Formula; Case; Functional; Remark; Result
amorphous form of In2O3; "O atom (bonded to 4 In; 3.28 Å from the defect) at an O vacancy holding two H (charge +2; as one H on metal and a hydroxyl; the missing O was bonded to 4 In; nearest metals In at 2.0 Å, In at 2.3 Å, In at 2.4 Å, In at 3.0 Å and In at 3.7 Å)"; LAK on r2SCAN geometries; "such values missed their lab check; a learned potential made the glass"; electric quadrupole coupling constant C_Q of the O-17 nucleus 3.26 MHz
low-density a-InGaZnO4 (ρ = 4.75 g/cm³); O atom (bonded to 1 In and 2 Ga at 1.89 to 2.22 Å), pristine, quenched model 4; r2SCAN; "such values missed their lab check; a learned potential made the glass"; "electric quadrupole coupling constant C_Q of the O-17 nucleus 4.80 MHz; EFG asymmetry parameter η 0.34"
amorphous In-Ga-Zn oxide (In:Ga:Zn = 2:1:1); "O atom (bonded to 4 In; 2.70 Å from the defect) at an O vacancy holding one H (charge +1; as H on metal; the missing O was bonded to 3 In and 1 Zn; nearest metals In at 1.9 Å, In at 2.5 Å, Zn at 2.6 Å, In at 2.7 Å and In at 3.3 Å)"; r2SCAN; "such values missed their lab check; a learned potential made the glass; includes a lasting rearrangement of the glass"; "electric quadrupole coupling constant C_Q of the O-17 nucleus -1.95 MHz; EFG asymmetry parameter η 0.30"
amorphous In-Ga-Zn oxide (In:Ga:Zn = 2:3:1); "O atom (bonded to 1 In and 3 Ga; 2.61 Å from the defect) at an O vacancy holding one H (charge -1; as H on metal; the missing O was bonded to 1 In and 2 Ga; nearest metals Ga at 1.8 Å, Ga at 1.8 Å, In at 2.1 Å, Ga at 3.6 Å and Ga at 3.6 Å)"; HSE06 on r2SCAN geometries; "such values missed their lab check; a learned potential made the glass; it may ionize in a larger cell; metals trap two of the electrons, and in HSE06 such forms are almost never as stable as charge +1"; electric quadrupole coupling constant C_Q of the O-17 nucleus 1.79 MHz
amorphous indium gallium zinc oxide with an atomic ratio of In:Ga:Zn = 3:1:1; "O atom (bonded to 3 In; 3.08 Å from the defect) at an O vacancy (charge +2; the missing O was bonded to 3 In; nearest metals In at 2.1 Å, In at 2.2 Å, In at 2.3 Å, In at 3.2 Å and In at 3.3 Å)"; r2SCAN; "such values missed their lab check; a learned potential made the glass"; "electric quadrupole coupling constant C_Q of the O-17 nucleus 6.15 MHz; EFG asymmetry parameter η 0.79"
a-InGaO (In:Ga = 1:2); O atom (bonded to 2 In and 1 Ga at 1.81 to 2.20 Å), pristine, quenched model 1; r2SCAN; "such values missed their lab check; a learned potential made the glass"; "electric quadrupole coupling constant C_Q of the O-17 nucleus 6.50 MHz; EFG asymmetry parameter η 0.57"
a-InGaO (In:Ga = 1:5); "O atom (bonded to 1 In and 2 Ga; 2.97 Å from the defect) at interstitial H (charge +1; as a hydroxyl; nearest metals Ga at 2.4 Å, Ga at 2.5 Å, In at 2.5 Å, Ga at 2.8 Å and Ga at 2.9 Å)"; r2SCAN; "such values missed their lab check; a learned potential made the glass"; "electric quadrupole coupling constant C_Q of the O-17 nucleus 4.99 MHz; EFG asymmetry parameter η 0.82"
a-InGaO (In:Ga = 3:1); "O atom (bonded to 3 In; 2.77 Å from the defect) at an O vacancy holding one H (charge +1; as H on metal; the missing O was bonded to 1 In and 2 Ga; nearest metals Ga at 1.8 Å, Ga at 2.2 Å, In at 2.3 Å, In at 3.2 Å and Ga at 3.2 Å)"; r2SCAN; "such values missed their lab check; a learned potential made the glass"; "electric quadrupole coupling constant C_Q of the O-17 nucleus 5.93 MHz; EFG asymmetry parameter η 0.35"
a-InZnO (In:Zn = 1:3); "O atom (bonded to 1 In and 4 Zn; 3.90 Å from the defect) at interstitial H (charge +1; as a hydroxyl; nearest metals Zn at 2.3 Å, Zn at 2.4 Å, Zn at 2.4 Å, Zn at 2.6 Å and Zn at 2.6 Å)"; LAK on r2SCAN geometries; "such values missed their lab check; a learned potential made the glass"; electric quadrupole coupling constant C_Q of the O-17 nucleus -1.88 MHz
a-InGaO (In:Ga = 2:1); "O atom (bonded to 4 In; 2.64 Å from the defect) at interstitial H (charge -1; as H on metal; nearest metals In at 1.9 Å, In at 1.9 Å, In at 2.8 Å, In at 3.0 Å and In at 3.3 Å)"; LAK on r2SCAN geometries; "such values missed their lab check; a learned potential made the glass; usually not the lowest form at this charge; includes a lasting rearrangement of the glass"; electric quadrupole coupling constant C_Q of the O-17 nucleus 2.29 MHz
amorphous indium gallium zinc oxide with an atomic ratio of In:Ga:Zn = 4:2:3; "O atom (bonded to 2 In and 1 Zn; 2.38 Å from the defect) at interstitial H (charge -1; as H on metal; nearest metals In at 1.8 Å, In at 2.2 Å, Zn at 2.4 Å, In at 2.5 Å and In at 3.1 Å)"; HSE06 on r2SCAN geometries; "such values missed their lab check; a learned potential made the glass; usually not the lowest form at this charge"; electric quadrupole coupling constant C_Q of the O-17 nucleus 5.52 MHz
amorphous indium gallium zinc oxide with an atomic ratio of In:Ga:Zn = 1:3:6; "O atom (bonded to 1 Ga and 3 Zn; 3.79 Å from the defect) at interstitial H (charge -1; as a hydroxyl; nearest metals Zn at 2.4 Å, Zn at 2.5 Å, Ga at 2.8 Å, Ga at 2.9 Å and Zn at 2.9 Å)"; HSE06 on r2SCAN geometries; "such values missed their lab check; a learned potential made the glass; it may ionize in a larger cell; metals trap two of the electrons, and in HSE06 such forms are almost never as stable as charge +1"; electric quadrupole coupling constant C_Q of the O-17 nucleus -2.13 MHz
amorphous Ga-Zn oxide (Ga:Zn = 2:1); "O atom (bonded to 2 Ga and 1 Zn; 3.05 Å from the defect) at an O vacancy holding two H (charge +2; as one H on metal and a hydroxyl; the missing O was bonded to 3 Ga; nearest metals Ga at 1.6 Å, Ga at 2.0 Å, Ga at 2.3 Å, Zn at 3.1 Å and Ga at 3.2 Å)"; LAK on r2SCAN geometries; "such values missed their lab check; a learned potential made the glass"; electric quadrupole coupling constant C_Q of the O-17 nucleus 4.38 MHz
amorphous indium gallium zinc oxide with an atomic ratio of In:Ga:Zn = 10:1:1; "O atom (bonded to 2 In and 2 Zn; 3.89 Å from the defect) at interstitial H (charge -1; as H on metal; nearest metals In at 2.0 Å, In at 2.0 Å, In at 2.5 Å, In at 3.0 Å and Zn at 3.1 Å)"; r2SCAN; "such values missed their lab check; a learned potential made the glass; usually not the lowest form at this charge"; "electric quadrupole coupling constant C_Q of the O-17 nucleus -1.70 MHz; EFG asymmetry parameter η 0.85"
amorphous indium gallium zinc oxide with an atomic ratio of In:Ga:Zn = 1:4:1; "O atom (neighbours Ga at 1.84 Å (which has 5 O), Ga at 2.09 Å (6 O), In at 2.20 Å (5 O), Ga at 2.25 Å (4 O); 2.43 Å from the defect) at an O vacancy (charge 0; the missing O was bonded to 3 Ga; nearest metals Ga at 1.5 Å, Ga at 1.7 Å, Ga at 2.3 Å, Ga at 3.1 Å and Zn at 3.1 Å)"; LAK on r2SCAN geometries; "such values missed their lab check; a learned potential made the glass"; "electric quadrupole coupling constant C_Q of the O-17 nucleus 2.50 MHz; EFG asymmetry parameter η 0.21"
amorphous In-Ga-Zn oxide (In:Ga:Zn = 4:1:1); "O atom (bonded to 3 In and 1 Ga; 3.92 Å from the defect) at an O vacancy holding one H (charge -1; as H on metal; the missing O was bonded to 3 In and 1 Ga; nearest metals In at 1.6 Å, In at 1.7 Å, In at 2.5 Å, In at 3.3 Å and In at 3.4 Å)"; LAK on r2SCAN geometries; "such values missed their lab check; a learned potential made the glass; it may ionize in a larger cell; metals trap two of the electrons, and in HSE06 such forms are almost never as stable as charge +1"; electric quadrupole coupling constant C_Q of the O-17 nucleus 3.54 MHz